First-principles data

r2SCAN+rVV10 gives Cu2UCl6 (P-62m) a net magnetic moment μ of 0.00 μB per atom. r2SCAN+rVV10 gives rhombohedral ThTiI₆ (R3, No. 146) (remark: the magnetic order is undecided) a net magnetic moment μ of 0.00 μB per atom. optB86b-vdW gives BaPdS2 (Cmcm) a net magnetic moment μ of 0.00 μB per atom. DFT-r2SCAN predicts that Y2FeN3 (Immm) has a net magnetic moment μ of 0.00 μB per atom. DFT-PBE predicts that A15 Mo3Al (Pm-3n) has a net magnetic moment μ of 0.00 μB per atom. DFT-r2SCAN predicts that orthorhombic lithium cobaltate (LiCoO₂) (Pmmn, No. 59) has a net magnetic moment μ of 0.00 μB per atom. DFT-r2SCAN gives LiPd2F5 (C2221) a net magnetic moment μ of 0.00 μB per atom. DFT-r2SCAN predicts that hexagonal Ti₂AlN (P6₃/mmc, No. 194) has a net magnetic moment μ of 0.00 μB per atom.